According to r2SCAN+rVV10, the (110) facet of chalcopyrite ZnGeSb2 has a surface energy of 0.71 J m⁻². According to r2SCAN+rVV10, NiPd2Te2 (Ibam, #72) has a ΔH_f of -0.31 eV/atom. According to full matrix elements in PBEsol, on HSE06's bands, ZnSiAsP (I212121) has an electron mobility μ_e (full matrix elements) of 350 cm2/V·s. At the r²SCAN level, Cd2SeS (P3m1, #156) shows a phononic thermal conductivity κ_ph parallel to the crystallographic a axis at room temperature from the BTE at the r2SCAN level of 8.22 W m⁻¹ K⁻¹, a κ_lat,b (300 K, BTE, r2SCAN) of 8.22 W m⁻¹ K⁻¹, a lattice thermal conductivity along [001] at room temperature obtained by solving the BTE with r2SCAN force constants of 8.12 W m⁻¹ K⁻¹, a phonon mean-free-path at a normalised accumulated thermal conductivity of 0.5 at room temperature (Peierls–Boltzmann equation, r²SCAN) of 211.6 nm, a direction-averaged phonon thermal conductivity of the isotopically pure crystal at room temperature from the Boltzmann transport equation with r2SCAN of 8.40 W m⁻¹ K⁻¹ and a four-phonon contribution to the total scattering rate of heat-carrying phonons at room temperature (BTE, r2SCAN) of 36.5 %.